* CH$_{3}$CH$_{2}$I* → C$_{2}$H$_{5}$* + I* on Ru(0001) at a MeCp precoverage of 1.9 nm⁻², surface cell area 1.59 nm²: optB88-vdW//rev-vdW-DF2 (remark: the same calculation in rev-vdW-DF2 missed its lab check on clean surfaces' barriers; any barrier to entering the layer is left out; further bonds break past the saddle) energy of the transition state relative to the gas-phase reactant -1.12 eV